Calculated properties

Calculations on a surface Si atom (bonded to 4 O; 1.4 Å below the surface's top heavy atom; one of 4 alike) of α-cristobalite SiO2 (101) with silanol number αOH = 4.9 nm⁻² (single silanols) with HSE06 ΔSCF on r2SCAN+rVV10 geometries (remark: its lab check passed, but had no case like this) yield a Si 2p3/2 ionization potential (IP, relative to vacuum, aligned to one experimental line) of 108.79 eV and a Si 2p3/2 binding energy shift relative to the substrate peak of 0.10 eV.
With r²SCAN, we obtain for an O atom (bonded to 3 In; to 4 In without the defect; 2.40 Å from the defect) at an O vacancy holding one H (charge +1; as H on metal; the missing O was bonded to 3 In and 1 Ga; nearest metals Ga at 1.9 Å, In at 2.2 Å, In at 2.4 Å, In at 2.6 Å and Zn at 3.3 Å) in low-density a-InGaZnO4 (ρ = 5.53 g/cm³) (remark: such values missed their lab check; a learned potential made the glass; includes a lasting rearrangement of the glass; the sign means little, as η is near 1) a ¹⁷O QCC (C_Q) of 4.57 MHz and a η (EFG) of 0.93.
Calculations on MoO2Cl2 adsorbed on a full inhibitor layer of (dimethylamino)trimethylsilane (bound by SiMe3(NMe2) + H* → SiC3H9* + C2H7N; 3.4 per nm²) on amorphous TiO2 with 4.1×10¹⁴ OH/cm² (A = 1.46 nm² per cell) with optB88-vdW//r2SCAN+rVV10 (remark: not checked against measurements; one patch of a glass that a learned potential made) yield a molecular E_ads, negative for exothermic adsorption of -0.61 eV.
With r²SCAN, we obtain for the Ag_In defect in bixbyite In2O3 (+2 charge state, on the 6-fold coordinated In site (In–O = 2.18 Å)) (remark: such values missed their lab check, which had only other elements) an initial-state In 3d core-level binding-energy shift relative to the perfect crystal, averaged over 6 atoms 3.4 Å from the defect center of 0.75 eV and an initial-state In 3d core-level binding-energy shift relative to the perfect crystal, averaged over 3 atoms 3.9 Å from the defect center of 0.71 eV.
With r2SCAN with HSE06 band edges, we obtain for interstitial Mg in HfZrO4 (P-1) (an ordered alloy) (remark: the carriers may be the host's own; a lower state may be missing) a ZPL energy for hole capture by the +1 charge state of 4.64 eV, a reorganization energy for hole capture by the q = +1 defect of 1.00 eV and a spectral width of the emission at T = 300 K (h⁺ capture, initial q = +1) of 0.64 eV.
Calculations on the net deposition reaction Ni(CO)4 (g) + 2 SiH3CH3 (g) -> NiSi2 (s) + 4 CO (g) + 2 H2 (g) + 2 CH4 (g) with ωB97M-V with measured sublimation enthalpies and rev-vdW-DF2's formation energy of the solid (remark: this method missed its lab check) yield a reaction enthalpy at 298 K of -0.96 eV.
With scalar-relativistic ωB97M-V, we obtain for a free pair of neutral beryllium and nickel atoms (lowest state found, referenced to the free atoms) (remark: not checked against measurements) an interaction energy at a separation of 0.1 Å of 8026.6 eV, an interaction energy at a separation of 0.125 Å of 5604.6 eV, an interaction energy at a separation of 0.15 Å of 4093.0 eV, an interaction energy at a separation of 0.2 Å of 2350.5 eV, an interaction energy at a separation of 0.25 Å of 1441.2 eV and an interaction energy at a separation of 0.3 Å of 933.7 eV.
With HSE06, we obtain for the Si_Al defect in rhombohedral AlF3 (remark: this method missed its lab check) a highest stable charge state of 1 e and a minimum stable charge q_min of -1 e.
With HSE06, we obtain for the Ge_Ga defect in alpha-Ga2O3 (defect charge of +1) a minimum principal value of the onsite force-constant tensor Φii of the germanium atom of 24.7 eV/Å², an on-site force constant of Ge along the intermediate principal axis of 28.6 eV/Å² and a Ge self-force constant along the stiffest principal axis of 28.6 eV/Å².
With TASK on r2SCAN+rVV10 geometries, we obtain for V-doped 2H-WS2 (P63/mmc) with 2% of W sites substituted (3.7×10²⁰ cm⁻³) (bulk layered structure, periodically repeated neutral impurities, r2SCAN+rVV10 lattice of the pure host, spin-orbit coupling not included) (remark: not checked against measurements) a depth of EF below the valence-band edge for rigid undoped-host bands with the same hole count of 0.280 eV and a N(EF) of the undoped host with rigid bands at the same hole concentration of 2e+21 per eV per cm³.
Calculations on zinc-blende Ge0.5Si0.5 (F-43m) (modeled as an ordered crystal) with HSE06 (as a correction to r2SCAN forces) yield an a of 5.546 Å.
Calculations on an O vacancy with added 2 H near the interface of amorphous Al2O3 on amorphous InGaZnO4 (0.7 Å into the amorphous InGaZnO4 from interface 2) with HSE06 (remark: one site in one model; one charge is only metastable; this method missed its lab check) yield a thermodynamic charge-state transition energy (+2/+1) measured from the valence band top of amorphous InGaZnO4 of 5.35 eV.
Calculations on the gas-phase dissociation Hf(NMe2)2(NEtMe) → Hf(NMe2)2 + NEtMe with ωB97M-V//ωB97X-D3(BJ) (remark: not checked against measurements) yield an energy required to break the bond at T = 0 K of 3.61 eV.
Calculations on MoCl5 adsorbed on a full inhibitor layer of 2,2,6,6-tetramethyl-3,5-heptanedione (enol) (bound by Hthd → C11H19O2* + ½ H2; 1.3 per nm²), less one molecule per cell, on Mo(110) (clean surface) (A = 1.54 nm² per cell) with rev-vdW-DF2//r2SCAN+rVV10 (remark: not checked against measurements; its electronic state is in doubt) yield a molecular E_ads, negative for exothermic adsorption of -6.73 eV.
With optB88-vdW//rev-vdW-DF2, we obtain for the Al(C2H5)2Cl* fragmentation step giving Al(C2H5)Cl* + C2H5* on an IrAl(110) slab with an Al/Ir mixed termination (remark: the same calculation in rev-vdW-DF2 missed its lab check) a barrier height from the adsorbed reactant to the transition state of 0.04 eV and a transition-state level on the energy profile, with the gas-phase reactant as zero of -2.03 eV.
With r2SCAN-D4//ωB97X-D3(BJ), we obtain for the gas-phase dissociative electron attachment e⁻ + Nb(NH2)2 → Nb(NH2)⁻ + NH2 (remark: not checked against measurements) an Eth (thermochemical, 0 K) of 3.45 eV.